Simulation summary

HSE06 (relaxed in HSE06) predicts that interstitial O in amorphous In-Ga-Zn oxide (In:Ga:Zn = 2:1:3) (at a site where it rests at charge 0 as a peroxide ion, with O bonded to Zn at 1.98 Å, Zn at 2.06 Å, Zn at 2.07 Å, and O bonded to Zn at 1.92 Å, In at 2.20 Å) (remark: a learned potential made the glass; not checked against measurements, and a related check on crystals missed; one site in one model) has a (0/-) acceptor level below the conduction band of 0.46 eV, a (-/2-) double acceptor level below the conduction band of 1.21 eV, a (0/2-) transition level above the valence band of 1.46 eV, a (0/-) acceptor level above the valence band of 1.83 eV and a (-/2-) double acceptor level above the valence band of 1.09 eV.
HSE06 predicts that H_i in a-In-Sc-O (In:Sc = 5:1) (site-averaged) (remark: a learned potential made the glass; not checked against measurements; the RPA puts such levels lower in energy) has an energy below the CB edge at which the +1 and -1 charge states have equal formation energies (only the hydride counted for -1) of -1.01 eV.
r2SCAN gives one F atom replacing one O atom in amorphous In-Ga-Zn oxide (In:Ga:Zn atomic ratio 1:1:4) (threefold O site in the pristine host, with Ga at 1.82 Å and Zn at 1.90 and 1.94 Å) (remark: a learned potential made the glass; not checked against measurements; one site in one model; one of its charges may have a lower form) a (+/-) transition level below the conduction band of -0.69 eV.
HSE06 predicts that Gd_La in A-lanthanum oxide (remark: r2SCAN misplaces the host's 4f levels; the host's gap may be too narrow; the carriers may be the host's own) has a (0/-) acceptor level below the conduction band of 0.27 eV.
HSE06 gives an O vacancy in amorphous In-Mg oxide (In:Mg = 5:1) (mean over 3 sites with 4 In around the O site) (remark: a learned potential made the glass; not checked against measurements; the RPA puts such levels lower in energy; leaves out sites that trap nothing; some of its traps are shallow in r2SCAN, and may ionise in a larger cell) a thermodynamic +2/0 transition level measured down from the CBM, both charges on a single site of -0.50 eV.
DD-PBE0 predicts that self-trapped holes (a peroxide at charge +2) in amorphous InGaZnO4 of low density (5.53 g/cm³) (on atoms within a few Å of an O site at the top of the valence band, originally bonded to Ga at 1.95 Å, Zn at 1.97 Å, Zn at 2.04 Å, Zn at 2.08 Å) (remark: a learned potential made the glass; not checked against measurements, and a related check on crystals missed; one site in one model) has a (2+/0) transition level below the conduction band of 1.78 eV and a (2+/0) transition level above the valence band of 1.71 eV.
rev-vdW-DF2 predicts that Cl on N's site beside Cl on N's site in free-standing monolayer h-BN (remark: the same atoms are lower as another defect; the conduction band edge is a weakly bound state; an unsure charge correction; such values missed their lab check) has a (2+/+) double donor level below the conduction band of 5.42 eV and a (-/2-) double acceptor level below the conduction band of -1.04 eV.
HSE06 gives an O vacancy holding one H in amorphous In-W-Zn oxide (In:W:Zn = 3:1:2) (mean over sites) (remark: a learned potential made the glass; not checked against measurements; the RPA puts such levels lower in energy; single trapped electrons weren't searched, and may be lower in hybrids; at some sites another trap is over 1 eV lower) a (+/-) transition level below the conduction band of -0.15 eV and an E_CBM − ε(+1/-1), with any energy-lowering hop made in each charge state of -0.35 eV.
HSE06 (relaxed in HSE06) gives self-trapped holes (a peroxide at charge +2) in amorphous In-Ga-Zn oxide (In:Ga:Zn = 2:3:1) (residing within a few Å of an O atom with states at the top of the valence band, original first shell: Ga at 1.90 Å, Zn at 1.96 Å, In at 2.09 Å) (remark: a learned potential made the glass; not checked against measurements, and a related check on crystals missed; one site in one model) a (2+/0) transition level below the conduction band of 1.59 eV, a (2+/+) double donor level below the conduction band of 1.09 eV, a (2+/0) transition level above the valence band of 1.30 eV and a (2+/+) double donor level above the valence band of 1.80 eV.
r2SCAN predicts that H_O (one H on an O site) in amorphous Al-Sn-Zn oxide with Al:Sn:Zn = 1:2:4 (site-averaged) (remark: a learned potential made the glass; not checked against measurements; the RPA puts such levels lower in energy; some of its traps are shallow in r2SCAN, and may ionise in a larger cell; at some sites another trap is over 1 eV lower) has a (+/-) transition level below the conduction band of -0.67 eV and an E_CBM − ε(+1/-1), with any energy-lowering hop made in each charge state of -0.69 eV.
HSE06 predicts that Si on O's site in α-Ga2O3 in R-3c (remark: an unsure finite-size correction; the host's gap may be too narrow) has a (6+/4+) transition level below the conduction band of 2.25 eV.
DD-PBE0 gives one F atom replacing one O atom in amorphous In-Ga-Zn oxide (In:Ga:Zn atomic ratio 1:3:2) (site-averaged) (remark: a learned potential made the glass; not checked against measurements; some of its traps are shallow in r2SCAN, and may ionise in a larger cell) a (+/-) transition level below the conduction band of 0.09 eV.
r2SCAN gives H_i in a-In-Ge-O (In:Ge = 5:1) (averaged across samples) (remark: a learned potential made the glass; not checked against measurements; the RPA puts such levels lower in energy) a +1/-1 charge-state transition level measured downward from the CBM (each charge at its preferred site, non-hydride configurations excluded at -1) of -1.37 eV.
DD-PBE0 gives a-In-Ga-Zn-O (In:Ga:Zn = 2:1:2) containing an O_i defect (at a site where it rests at charge 0 as a peroxide ion, with O bonded to Zn at 1.99 Å, Zn at 2.05 Å, and O bonded to Ga at 2.10 Å, In at 2.24 Å, Zn at 2.25 Å) (remark: a learned potential made the glass; not checked against measurements, and a related check on crystals missed; a single hole may be bound too weakly; one site in one model) a (-/2-) double acceptor level below the conduction band of 1.93 eV and a (-/2-) double acceptor level above the valence band of 1.14 eV.
HISS predicts that O_i in a-In-Zn-O (In:Zn = 2:1) (site where it relaxes to a peroxide ion in the 0 charge state, with one O coordinated to In at 2.11 and 2.23 Å and the other to Zn at 1.97 Å and In at 2.20 Å) (remark: a learned potential made the glass; not checked against measurements, and a related check on crystals missed; one site in one model; includes a lasting rearrangement of the glass) has a (0/2-) transition level below the conduction band of 1.12 eV and a (0/2-) transition level above the valence band of 1.73 eV.
DD-PBE0 gives H_i in a-In-W-O (In:W = 5:1) (165-atom supercell, sample 3) (remark: a learned potential made the glass; not checked against measurements) a +1/-1 charge-state transition level measured downward from the CBM (each charge at its preferred site, non-hydride configurations excluded at -1) of -0.21 eV and an EC − ε(+1/-1) with each charge state at its lowest-energy site of 0.28 eV.
HSE06 gives V_O in a-In-Ga-Zn-O (In:Ga:Zn = 1:4:1) (174-atom supercell, sample 6) (remark: a learned potential made the glass; not checked against measurements; the RPA puts such levels lower in energy) an EC − ε(+2/0) with each charge state at its lowest-energy site of 0.21 eV.
r2SCAN gives H_i in a-Sn-Zn-O (Sn:Zn = 1:1) (155-atom supercell, sample 2) (remark: a learned potential made the glass; not checked against measurements; the RPA puts such levels lower in energy; corrected for the glass's own relaxation) a +1/-1 charge-state transition level measured downward from the CBM (each charge at its preferred site, non-hydride configurations excluded at -1) of -1.07 eV.
HISS predicts that O_i in a-In-Ga-O (In:Ga = 1:1) (site hosting a peroxide anion at net defect charge 0, cation–O distances 1.91 Å (Ga) and 2.38 Å (In) for one atom, 2.12 and 2.13 Å (both In) for the other) (remark: a learned potential made the glass; not checked against measurements, and a related check on crystals missed; one site in one model) has a (0/2-) transition level below the conduction band of 1.07 eV and a (0/2-) transition level above the valence band of 2.44 eV.
HISS predicts that molecular O₂ at an interstitial site in a-In-Ga-O (In:Ga atomic ratio 1:5) (mean over sites next to voids) (remark: a learned potential made the glass; not checked against measurements, and a related check on crystals missed) has a (0/2-) transition level below the conduction band of 1.30 eV, a (0/-) acceptor level below the conduction band of 1.53 eV and a (-/2-) double acceptor level below the conduction band of 1.08 eV.
DD-PBE0 predicts that Cl on O's site in amorphous In-Zn oxide (In:Zn = 1:1) (at an O site originally bonded to In at 2.08 Å, In at 2.12 Å, In at 2.15 Å) (remark: a learned potential made the glass; not checked against measurements; one site in one model; one of its charges may have a lower form; may include the glass's own relaxation; includes a lasting rearrangement of the glass) has a (+/-) transition level below the conduction band of -0.41 eV.
HISS gives interstitial H in amorphous In-Si oxide (In:Si = 5:1) (155-atom sample no. 5) (remark: a learned potential made the glass; not checked against measurements) a +1/-1 charge-state transition level measured downward from the CBM (each charge at its preferred site, non-hydride configurations excluded at -1) of -0.87 eV and an EC − ε(+1/-1) with each charge state at its lowest-energy site of -0.24 eV.
DD-RSH-CAM gives Pdᵢ in sinoite (disilicon dinitride oxide) (remark: a lower state may be missing; less sure for a partly filled d or f shell; a charge may not be stable; the carriers may be the host's own; the host's gap may be too wide; this method missed its lab check) a (2-/4-) transition level below the conduction band of 0.22 eV.
DD-RSH-CAM gives K on Mo's site in 2H-MoS2 in P63/mmc (remark: not converged with the cell's size; a lower state may be missing) a (-/2-) double acceptor level below the conduction band of 0.74 eV.
DD-RSH-CAM gives Nᵢ in ordered Ge₀.₂₅Si₀.₇₅ in P-4m2, No. 115 (chemically ordered alloy) (remark: a lower state may be missing; a charge may not be stable; this method missed its lab check) a (0/-) acceptor level below the conduction band of 0.07 eV.
HISS gives interstitial H in amorphous In-Si-Zn oxide (In:Si:Zn = 3:1:2) (mean over sites) (remark: a learned potential made the glass; not checked against measurements; some of its traps are shallow in r2SCAN, and may ionise in a larger cell) a (+/-) transition level below the conduction band of -0.23 eV and an E_CBM − ε(+1/-1), with any energy-lowering hop made in each charge state of -0.23 eV.
HSE06 gives self-trapped holes (a peroxide at charge +2) in amorphous In-Zn oxide (In:Zn = 5:1) (residing within a few Å of oxygen at the upper edge of the valence band, initially 2.16, 2.16, 2.25 and 2.49 Å from its bonded indium atoms) (remark: a learned potential made the glass; not checked against measurements, and a related check on crystals missed; a single hole may be bound too weakly; one site in one model) a (2+/+) double donor level below the conduction band of 0.84 eV, a (+/0) donor level below the conduction band of 1.35 eV, a (2+/+) double donor level above the valence band of 1.19 eV and a (+/0) donor level above the valence band of 0.68 eV.
HISS predicts that a-In-Ga-Zn-O (In:Ga:Zn = 1:2:1) containing an O_i defect (at a site where it rests at charge 0 as a peroxide ion, with O bonded to In at 2.11 Å, In at 2.21 Å, and O bonded to Zn at 2.03 Å, Zn at 2.21 Å, In at 2.25 Å) (remark: a learned potential made the glass; not checked against measurements, and a related check on crystals missed; one site in one model) has a (0/2-) transition level below the conduction band of 1.12 eV and a (0/2-) transition level above the valence band of 2.62 eV.
HSE06 predicts that O_i in a-Ga-Zn-O (Ga:Zn = 2:1) (peroxide site (stable at charge 0), O(1) coordinated by Ga 1.96 Å, Zn 2.02 Å, O(2) by Zn 1.98 Å, Ga 1.98 Å) (remark: a learned potential made the glass; not checked against measurements, and a related check on crystals missed; a single hole may be bound too weakly; one site in one model; includes a lasting rearrangement of the glass) has a (0/-) acceptor level below the conduction band of 1.17 eV, a (-/2-) double acceptor level below the conduction band of 2.17 eV, a (0/-) acceptor level above the valence band of 1.97 eV and a (-/2-) double acceptor level above the valence band of 0.97 eV.
HSE06 gives V_O in a-Ga-Zn-O (Ga:Zn = 5:1) (average of 20 O sites with 3 nearest-neighbor Ga) (remark: a learned potential made the glass; not checked against measurements; the RPA puts such levels lower in energy) a (2+/0) transition level below the conduction band of 0.40 eV.
HSE06 (relaxed in HSE06) predicts that interstitial H in amorphous SnO2 (mean over sites) (remark: a learned potential made the glass; not checked against measurements; the RPA puts such levels lower in energy) has an energy below the CB edge at which the +1 and -1 charge states have equal formation energies (only the hydride counted for -1) of -1.48 eV.
DD-PBE0 predicts that a-In-Sn-Zn-O (In:Sn:Zn = 1:1:1) containing an H_i defect (150-atom supercell, sample 4) (remark: a learned potential made the glass; not checked against measurements) has a +1/-1 charge-state transition level measured downward from the CBM (each charge at its preferred site, non-hydride configurations excluded at -1) of -0.98 eV and an EC − ε(+1/-1) with each charge state at its lowest-energy site of -0.48 eV.